DFT results

Formula  Space group  System  Theory  Remark  Result
single-silanol-terminated (101) surface of α-cristobalite SiO$_2$ with a hydroxyl density of 4.9 nm⁻²  -  etch step (*CH2)2(*O)SiF + HF(g) + H2O(g) → (*CH2)2SiF2 + *OH + H2O(g) (HF breaking the Si-O back bond, with H2O as the proton's relay; CH2 in place of two of the site's O neighbours), cell area 1.63 nm²  r2SCAN+rVV10  this method missed its lab check on barriers; a higher saddle may lie on the way; a lower path may exist; the saddle covers only a later part of the step; the saddle covers only part of the step  reverse barrier from the adsorbed products 1.60 eV
Si$_2$CN$_4$  Aea2, no. 41  In atom occupying a C lattice site (In$_{C}$)  r2SCAN with HSE06 band edges  a further charge may be stable; this method missed its lab check  maximum stable charge state 2 e
adsorbate-free Mo(110)  -  band of the antisymmetric N-H stretch of NH2 bonded to two Mo (one mode per cell) at the reacting site after the step NH3 → NH2* + H* (NH3 dissociates at a bond to H), 1.1 nm² surface cell  r2SCAN+rVV10  not checked against measurements; the product may have lower forms  infrared intensity per cell for polarization perpendicular to the surface 0.1 km/mol
amorphous In-Ga oxide (In:Ga = 1:5)  -  O atom (bonded to 3 Ga at 1.87 to 2.03 Å), defect-free, quenched sample 5  r2SCAN  such values missed their lab check; a learned potential made the glass  ¹⁷O quadrupolar coupling constant C_Q 5.36 MHz; asymmetry parameter of the nuclear quadrupole interaction 0.45
interstitial H in amorphous In-Al-Zn-O with an In:Al:Zn atomic ratio of 3:1:2  -  independent structural model 2 with 154 atoms  DD-PBE0  a learned potential made the glass; not checked against measurements  E$_c$ − E(+1/-1) between the ground-state sites of the two charge states (q = -1: hydride only) -0.54 eV; E$_{CBM}$ − ε(+1/-1), each charge state in its own ground-state site -0.14 eV
3C-SiC  -  N at an interstitial site (N$_{i}$), total magnetic moment 0 μB for q = +1 and 1 μB for q = 0  HSE06  the spin is unsure; such values missed their lab check  E$_{rel}$ (q = +1, from the q = 0 geometry) 0.43 eV; S (q = +1, from the q = 0 geometry) 6.2; effective phonon frequency ħΩ for charge state +1 in the +1/0 configuration coordinate diagram 63 meV; E$_{rel}$ (q = 0, from the q = +1 geometry) 0.50 eV; S (q = 0, from the q = +1 geometry) 6.9; effective phonon frequency ħΩ for charge state 0 in the +1/0 configuration coordinate diagram 69 meV
NH$_3$-assisted hydrolysis of the Si–N bond in the silicon nitride cluster model Si(NH$_2$)$_2$F-N(SiH$_3$)$_2$ in aqueous solution  -  with 3 extra explicit water molecules and 1 M etchant, via an associative route  PBE0-D3(BJ)/SMD//B3LYP-D4  this method missed its lab check; probably overstates the barrier, as another protonated group would leave first; ωB97M-V's Si-N barriers are far below those from measured etch rates  ΔG‡ at 25 °C (maximum rise in G from the reactants or any prior minimum) 71.5 kJ mol⁻¹; decadic logarithm of the Eyring–Polanyi rate per bond in s⁻¹ at 25 °C with etchant at 1 mol dm⁻³ 0.3
homogeneous gas-phase silylation step RuOF$_4$ + SiH$_2$Cl$_2$ → RuO(SiHCl$_2$)F$_3$ + HF  -  -  PW6B95-D3(BJ)//ωB97X-D3(BJ)  not checked against measurements; a species has a lower, rearranged form  enthalpy of reaction at 298 K -104.0 kJ mol⁻¹
N on O's site with added H near the interface of amorphous SiO2 on amorphous InGaZnO4 (model 2)  -  1.8 Å into the amorphous SiO2 from interface 1  HSE06  one site in one model; a metastable level; the passivant doesn't stay bonded at the defect; includes a wider rearrangement of the stack; an unsure charge correction; its depth differs with its charge; this method missed its lab check  defect level (+4/+3) above E$_V$ of a-InGaZnO$_4$ 1.17 eV
the reaction Sc(Me-amd)Cp2* → Sc(CH3NC(CH3)NCH2)Cp2* + H* on Al/Sc-terminated Al3Sc(111) precovered with 3.4 C2H5 per nm²  -  2.03 nm² cell, Me-amd: N,N'-dimethylacetamidinate  r2SCAN+rVV10//rev-vdW-DF2  the same calculation in rev-vdW-DF2 missed its lab check on clean surfaces' barriers  reaction barrier measured from the adsorbed reactant 1.48 eV; TS energy vs. gas-phase reactant 0.64 eV
anatase TiO$_2$ (I41/amd) doped with F on 3.12% of the O sites (1.8×10²¹ cm⁻³)  -  non-SOC calculation, ordered array of neutral impurities, host at its undoped r2SCAN lattice constants  HSE06 on r2SCAN geometries  not checked against measurements  penetration of the Fermi level into the conduction band 0.531 eV
adsorbate-free InP(110)  -  reaction Mg (adatom) + In (top layer) → Mg (top layer) + In (adatom) (incorporation of an adatom), 1.47 nm² supercell  rev-vdW-DF2//r2SCAN+rVV10  not checked against measurements  incorporation energy ΔE (exothermic negative) -0.70 eV